Calculated properties

An In atom (neighbours O at 2.06, 2.08, 2.17 and 2.25 Å; H at 1.88 Å; nearest metal In at 3.09 Å; 1.88 Å from the defect) at an O vacancy holding one H (charge +1; as H on metal; the missing O was bonded to 2 In and 1 Ga; nearest metals In at 2.0 Å, In at 2.2 Å, Ga at 2.9 Å, Ga at 3.1 Å and Zn at 3.2 Å) in amorphous InGaZnO4 of low density (5.53 g/cm³) was studied in DFT-r2SCAN (remark: such values missed their lab check, which had only other elements; a learned potential made the glass), where its ¹¹⁵In NQCC (C_Q) equals 194 MHz and its quadrupole asymmetry parameter η equals 0.78.